DFT results

- ZrCuSiAs [P4/nmm, #129]: GGA-PBEsol volume 15.8 Å³ per atom
- ordered Mg0.5Zn0.5Al2O4 [F-43m, #216]: MACE-MPA-0+D3(BJ) (machine-learned potential) volume 9.5 Å³ per atom
- Ta2GeSe [Imm2, #44]: GGA-PBE volume 17.7 Å³ per atom
- InGaMgO4 [R3m, #160]: MACE-MPA-0 (machine-learned potential) volume 12.1 Å³ per atom
- spinel Sc2ZnS4: PET-OMAD-S (machine-learned potential) volume 20.1 Å³ per atom
- ordered BaZn0.25Cd0.75OSe [Pm, #6]: MACE-MPA-0 (machine-learned potential) volume 24.9 Å³ per atom
- Pt2GaSb [Pmn2_1, #31]: PET-OMat-S (machine-learned potential) volume 18.4 Å³ per atom
- FeAg [P4/mmm, #123]: EAM (force field) volume 15.0 Å³ per atom